DFT results

formula & symmetry & system & theory & result \\
\hline
Cr1 I1 Se1 & Pmmn & sheet, 3-layer-thick film & rVV10 & magnetic moment 1.00 μB per atom \\
B4 Fe1 Mn3 & Pm & substitutional Cr on the Fe site, 1 in every 4 substituted & r2SCAN & substitution energy -0.24 eV \\
Al13 Co4 & Pnnm & - & HISS & density of states within about 0.4 eV of the Fermi level 0.213 states/eV per atom \\
ordered CdSe0.4S0.2Te0.4 & Imm2 & - & HSE06 & density 5.468 g/cm³; mean distance to the nearest neighbour 2.655 Å; lattice constant a 4.422 Å; lattice constant b 22.21 Å; lattice constant c 6.231 Å; mean distance from S to its 4 nearest neighbours 2.589 Å \\